First-principles data

RaBiO2Br (Cmcm) by r²SCAN+rVV10 => calculated Eg^dir 3.45 eV
orthorhombic Al3Ga2Pd3Si (No. 44) by r2SCAN meta-GGA => mass density 6.24 g/cm³, E_hull (compound itself excluded from the hull) 90 meV atom⁻¹, cohesion energy 4.24 eV per atom, DOS at the Fermi level 0.33 per eV per atom
hexagonal CsSbZn (No. 194), element: Zn by r²SCAN+rVV10 => Zn EFG Vzz 11.32 10²¹ V/m², field-gradient asymmetry (Vxx − Vyy)/Vzz at the Zn nucleus 0.00, magnitude of CQ for ⁶⁷Zn 33.39 MHz, frequency of the uppermost NQR line of zinc-67 10.02 MHz
orthorhombic Au2Br4Zn (No. 46) by r²SCAN+rVV10 => formation energy -0.43 eV per atom